DFT results

| Compound | System | Theory | Remark | Mean in-plane stress σ∥ (tension positive) [GPa] |
|---|---|---|---|---|
| Sr-site-substituted SrTiO3 in the perovskite structure (4 Ca per 8 f.u.) | one quasi-random cell, (111) film at -2% biaxial strain, space group P1 | r2SCAN+rVV10 | not checked against measurements | -6.9 |